Computed values

crystal; space group; functional; density [g/cm³]; mean distance to the nearest neighbour [Å]; lattice constant a [Å]; lattice constant c [Å]; mean distance from the Ag site to its 11 nearest neighbours [Å]
CuAg2AuSn2; P-3m1; GGA-PBE; 10.04; 2.907; 4.771; 5.989; 3.042